| Formula | Symmetry | System | Theory | Remark | Result |
|---|---|---|---|---|---|
| the second intermediate in the aqueous cleavage of the Si-O bond of Si(OSiH3)(OH)2-OSiH3 (a cluster model of SiO2) by HF2⁻ | - | 3 further explicit waters, etchant at 1 mol/L, associative path; at this point: adduct | ωB97M-V/SMD//B3LYP-D4 | - | Wiberg index of the scissile Si–O bond to the leaving group 0.32; intrinsic atomic orbital (IAO) charge on the Si center 1.92 e; IAO charge q(O) of the leaving atom -0.87 e; Wiberg bond index of the newly formed Si–F bond 0.51 |
| rutile-structured TiO2 with 1 aluminum substituted for titanium and 1 interstitially incorporated hydrogen per 8 formula units | - | lowest-energy configuration found, (101) film coherently strained to IrO2, space group P1, ideal rutile axes | r2SCAN+rVV10 | this method missed its lab check; for one orientation of the dopants; the cell is polar, so this may be a frozen ferroelectric's response; r2SCAN+rVV10 missed a lab check of how strain shifts anatase's soft mode; undoped rutile TiO2 comes out much too soft | polar soft-mode frequency ω_SM along a 54 cm-1; wavenumber of the soft transverse optical phonon polarised along b 54 cm-1; c-axis soft-mode frequency 109 cm-1; fraction of the a-axis ionic permittivity due to the soft mode 0.29; relative contribution of the soft mode to the lattice dielectric constant along b 0.22; fractional soft-mode contribution to ε_ion along c 0.21 |
| gaseous Mo(NtBu)(OH) | - | name: (tert-butylimido)(hydroxo)molybdenum | ωB97M-V//ωB97X-D3(BJ) | - | weight of Mo-centered 5s orbitals in the relaxed anion's excess-electron orbital 66 %; weight of Mo-centered 4d orbitals in the relaxed anion's excess-electron orbital 30 %; r_rms (added-electron orbital, anion at its optimized geometry) 2.2 Å |
| clean Si(001)-2×1 with rebonded SB steps | - | reaction Si3H8(g) → SiH(SiH3)2* + H* (dissociative adsorption) at the two atoms of the upper terrace's last dimer (bare Si and bare Si), 4.73 nm² cell | rev-vdW-DF2//r2SCAN+rVV10 | r2SCAN+rVV10 missed its lab check on barriers; the steps were kept buckled, though a level form with spins is lower in some methods | activation barrier relative to the adsorbed state 0.50 eV; apparent activation energy (TS relative to the separated reactants) -0.32 eV; activation energy of the reverse reaction 1.95 eV; overall energy barrier (largest rise from any state to a later one) 0.50 eV |
| Al(CH3)3 adsorbed on Al-terminated θ-CuAl2(001) | - | - | r2SCAN+rVV10//rev-vdW-DF2 | the same calculation in rev-vdW-DF2 missed its lab check | binding energy to the surface (negative if bound) -1.14 eV; reaction energy of formation from solid aluminum, gaseous CH4 and gaseous H2 1.04 eV |
| intermetallic Ca2Pd2Ag | Immm | a is the shortest and c the longest lattice vector | r2SCAN meta-GGA | - | lattice parameter along the a axis 4.483 Å; b lattice parameter 5.781 Å; c 8.412 Å |
| Pt(111) with its terrace covered by 3.7 F per nm² | - | etch step *PtF2 + *F → PtF3(g) (the Pt is an adatom, and takes F from the terrace), simulation cell with a 1.07 nm² cross-section parallel to the surface | rev-vdW-DF2//r2SCAN+rVV10 | not checked against measurements; its electronic state is in doubt; the open-shell product is less sure | effective activation energy E_a,eff (largest uphill climb from any state to a later one, desorption included) 3.14 eV |
| Rh | Fm-3m | A step (close-packed, with a square microfacet) on the (111) surface, unreconstructed, one layer high, from the vicinal (223) surface with terraces 10.8 Å wide | RPBE on rescaled PBEsol geometries | such dipoles came out smaller than the few measured ones | step dipole moment per repeat unit (positive when it reduces the work function) 0.143 D |
| 4H-SiC | P63mc | O substituting for C, minimum-energy configuration at every charge state | HSE06 hybrid DFT | not checked against measurements | relaxation volume ΔV_rel of the +1 charge state, Fermi energy at the valence band edge 1.2 Å3; relaxation volume at charge +1, Fermi level at the bottom of the conduction band 1.6 Å3; rate of change of the formation energy with equibiaxial tensile strain in (001), charge +1, Fermi level at the top of the valence band -108 meV/%; strain derivative of the defect formation energy for uniaxial stress along [100] (tensile strain positive), charge state +1, E_F at the VBM, minimum over defect orientations -76 meV/%; maximum strain derivative of the defect formation energy over orientations, uniaxial tension along [100], charge state +1, Fermi level at the VBM 23 meV/% |
| bare (100) face of TiN | - | (2,4-dimethylpentadienyl)(ethylcyclopentadienyl)ruthenium adsorbed on a full inhibitor layer of trimethoxy(propyl)silane (bound by Si(nPr)(OMe)3 → SiC5H13O2* + CH3O*; 1.7 per nm²), cell footprint 1.78 nm² | r2SCAN+rVV10 | its electronic state is in doubt | d_min(Ru_molecule–H_inhibitor) 3.11 Å; vertical distance of the precursor's Ru above the undisturbed layer's highest heavy atom 2.4 Å; total Bader charge of the adsorbed molecule 0.02 e |
| first intermediate in the aqueous cleavage of the Hf-N bond of Hf(OH)3-NH2 (a cluster model of the oxidised surface of a nitride of Hf) by HF2⁻ | - | 3 further explicit waters, etchant at 1 mol/L, a path on which the metal first binds the new group; at this point: with the bond whole and a new group other than water on the metal | B3LYP-D4/C-PCM | - | interatomic distance r(Hf-N) for the bond to the departing group 2.411 Å; d(Hf–F) of the new bond 2.026 Å; angle between the newly formed bond and the leaving-group bond 81 ° |
| hydroxylated m-ZrO2(-111) with 4.5 bridging OH/nm² | - | H2O adsorbed on a full inhibitor layer of acetylacetone (enol) (bound by Hacac + OH* → C5H7O2* + H2O; 3.0 per nm²), cell footprint 1.33 nm² | optB88-vdW//r2SCAN+rVV10 | r2SCAN+rVV10 missed its lab check on layers' densities and losses | adsorption energy for molecular (undissociated) adsorption, negative if favourable -0.78 eV |